Computed values

Within r2SCAN+rVV10, RuCp2 adsorbed on GaAs(100)-(2×2), ending in As-S pairs (coverage 0.78 per nm², intact) is found to have a shortest adsorbate-surface Ru(ads)···As(surf) contact (non-bonded) of 4.06 Å and a largest Ru-C bond length change, adsorbed minus free molecule of 0.017 Å.